{"formula": "B6 Li1 Si1(021) surface", "sg": "No. 64", "xc": "r2SCAN", "remark": "may be polar", "surface energy γ [J/m2]": 2.5}
{"formula": "O11 Sn1 Ta4(21-30) surface", "sg": "No. 182", "xc": "r2SCAN", "surface energy γ [J/m2]": 1.2}
{"formula": "Al1 C3 Li1 Si2", "sg": "No. 194", "xc": "DD-r²SCANH", "computed band-gap energy [eV]": 3.0}
{"formula": "Bi1 Cd1 Sb1", "sg": "No. 1", "xc": "r²SCAN+rVV10", "enthalpy of formation [eV atom⁻¹]": 0.1}
{"formula": "U4Zr4P7", "sg": "R3m", "case": "interstitial He", "xc": "r2SCAN", "binding energy of a single interstitial He atom [eV]": -1.23, "relaxation volume Ω_rel of an interstitial helium atom [Å3]": 3.3, "change in total magnetic moment of the cell on adding one He atom [Bohr magnetons]": 0.25}
{"formula": "rhombohedral Bi2Te3", "sg": "R-3m", "xc": "r2SCAN", "computed smallest valence-to-conduction band separation at the same k-point [eV]": 0.90, "expt.": "smallest direct gap 0.18 eV"}
{"formula": "In1 Li1 Mg2 Te4(110) surface", "sg": "No. 121", "xc": "r²SCAN+rVV10", "surface energy γ [J/m2]": 0.5}
{"formula": "L12 HfPt3", "xc": "r2SCAN", "magnetization M [μ_B/atom]": 0.0}
{"formula": "KZrNTe", "sg": "P4/nmm", "xc": "r2SCAN", "magnetization M [μ_B/atom]": 0.0}
{"formula": "Al5 Ga1 S12 Zn4", "sg": "No. 1", "xc": "r2SCAN", "E_ST (hole) [eV]": 1.05, "self-trapped hole level depth [eV]": 2.24}
{"formula": "Tl2Hf5TaSb3S18", "sg": "P321", "case": "(0001) surface", "xc": "r2SCAN", "ionization potential (IP) [eV]": 5.1}
{"formula": "Be1 N2 Th1", "sg": "No. 4", "xc": "r²SCANh", "computed band-gap energy [eV]": 3.0}
{"formula": "La2 O5 Ti1", "sg": "No. 62", "xc": "r2SCAN", "self-trapped hole level depth [eV]": 2.23, "E_ST (hole) [eV]": 0.91}
{"formula": "O24 P6 Ta1 Te1 Ti2", "sg": "No. 146", "xc": "r²SCANh", "computed band-gap energy [eV]": 2.4}
{"formula": "Br1 Ge1 Sb1(0001) surface", "sg": "No. 164", "xc": "r²SCAN+D4", "surface energy γ [J/m2]": 0.1}
{"formula": "copper(I) perrhenate (CuReO4)", "sg": "No. 227", "xc": "r2SCAN", "density [g/cm³]": 6.54, "E_coh per atom [eV atom⁻¹]": 5.19, "expt.": "CuReO4 (phase not stated): density 5.7 g/cm³"}